Computed values

HISS gives Fe(Hf) in monoclinic hafnia (P2₁/c) (M_tot = 4 μ_B at q = 0, M_tot = 5 μ_B at q = -1) (remark: the spin is unsure; the host also self-traps holes; such values missed their lab check) an E_opt (vertical), hole photoionization to the valence band from charge 0 of 2.14 eV.